When Ta5Cr4Mn (#123) is calculated with r2SCAN, the mean interband ε2 from 800 to 2500 nm is 33. We ran r2SCAN on ScNiIn (#189) and found that its mean interband ε2 from 800 to 2500 nm is 29. When CrTiN2 (#166) is calculated with r2SCAN, the mean interband ε2 from 800 to 2500 nm is 13. When MgNi3Si6 (#166) is calculated with r2SCAN, the mean interband ε2 from 800 to 2500 nm is 14. When Ni6RhPd (#123) is calculated with r2SCAN, the mean interband ε2 from 800 to 2500 nm is 42. When NiPtCu (#107) is calculated with r2SCAN, the mean interband ε2 from 800 to 2500 nm is 45. When Nb2Se (#129) is calculated with r²SCAN+rVV10, the mean interband ε2 from 800 to 2500 nm is 40. When ordered TiFeRhIn0.5Ga0.5 (#115) is calculated with r2SCAN, the mean interband ε2 from 800 to 2500 nm is 36. When CaAgGa2Al2 (#164) is calculated with r2SCAN, the mean interband ε2 from 800 to 2500 nm is 24. We ran r2SCAN on NbMn2Ga5 (#139) and found that its mean interband ε2 from 800 to 2500 nm is 29. When YbMgGe (#62) is calculated with r2SCAN, the mean interband ε2 from 800 to 2500 nm is 15. We ran r2SCAN on La2RuAl (#185) and found that its mean interband ε2 from 800 to 2500 nm is 36. When Y2RuGa3 (#194) is calculated with r2SCAN, the mean interband ε2 from 800 to 2500 nm is 30. We ran r2SCAN on La4Ni2InGe4 (#12) and found that its mean interband ε2 from 800 to 2500 nm is 30. We ran r2SCAN on Ba2CoPtN (#123) and found that its mean interband ε2 from 800 to 2500 nm is 12. We ran r2SCAN on HfTi2Ir3 (#123) and found that its mean interband ε2 from 800 to 2500 nm is 37.